Computed values

HSE06 run on beta-silicon nitride, aluminum–aluminum defect pair (Al_Si–Al_Si), charge -1, spin 1/2, about Cs symmetry, nucleus: Si with 4 N at 1.69 to 1.75 Å, 4.32 Å from the atom with the most spin, mean of 2 alike (remark: the isotropic part lacks core polarization) finished: isotropic ²⁹Si hyperfine parameter A_iso = 0.95 MHz, ²⁹Si dipolar hyperfine coupling T (A∥ = a_iso + 2T) = -0.16 MHz
CCSD(T)//ωB97X-D3(BJ) run on gas-phase ion-pair formation e⁻ + SbCl2(OSiMe3) → SbCl2⁻ + OSiMe3⁺ (rearranged) + e⁻ (remark: not checked against measurements; a ground state's spin is unsure) finished: thermochemical threshold E_th(0 K) = 8.12 eV
HSE06 on r²SCAN geometries run on amorphous In-Ga oxide (In:Ga = 3:1), O atom (bonded to 3 In; 2.44 Å from the defect) at interstitial H (charge +1; as a hydroxyl; nearest metals Ga at 2.4 Å, In at 2.6 Å, In at 2.7 Å, In at 3.4 Å and In at 3.6 Å) (remark: such values missed their lab check; a learned potential made the glass) finished: ¹⁷O quadrupolar coupling constant C_Q = 4.72 MHz
r²SCAN+rVV10 run on fluorinated anatase TiO2(101) with 5.2 terminal and 5.2 bridging F per nm², after replacement of 1.7 O per nm² by 2 F each, reaction O(surface) + F2(g) → 2 F(surface) + 1/2 O2(g), lateral cell area of 1.16 nm² (remark: not checked against measurements; a rebuilt layer, which a real surface needn't reach) finished: average ΔE of reaction over the coverage range from zero to the present coverage = -3.88 eV
rev-vdW-DF2 run on hydroxylated α-cristobalite SiO2(101) (single silanols, 4.9 OH/nm²), band of the O-H stretch of weakly hydrogen-bonded OH bonded to Si (2 modes per cell) at the reacting site before the step O-SiMe3* + [AlMe2(OiPr)]2 → O-Al2Me3(OiPr)2* + SiMe4 (earlier: SiMe3(NMe2) binds at O-H and loses NMe2 as HNMe2), lateral cell size 1.6 nm² (remark: not checked against measurements) finished: integrated IR absorption intensity per cell, polarised along the surface normal = 3.0 km/mol
RPBE at r²SCAN's lattice run on wurtzite GaN in P63mc, Be on Ga's site next to a vacancy of N, charge +2, Cs symmetry, local vibrational mode: the 2nd highest of 5 finished: harmonic vibrational wavenumber = 818 cm-1
r²SCAN on HSE06 geometries run on zinc-blende GaP in F-43m, Ru on Ga's site, charge -1, spin 1, about C3v symmetry, nucleus: Ga with 4 P at 2.37 to 2.38 Å, 3.73 Å from the atom with the most spin, mean of 3 alike (remark: the ground state is unsure) finished: net spin within the atom's Voronoi cell = 0.001 electrons
RPBE//r²SCAN+rVV10 run on initially bare 4H-SiC(11-20), after adsorbing 29.8 O per nm², removal of one surface atom as Si(g), 1.07 nm² cell (remark: not checked against measurements; a rebuilt layer, which a real surface needn't reach; an upper bound) finished: energy cost of removal at the easiest site found, with any ligands abstracted from the surface = 11.08 eV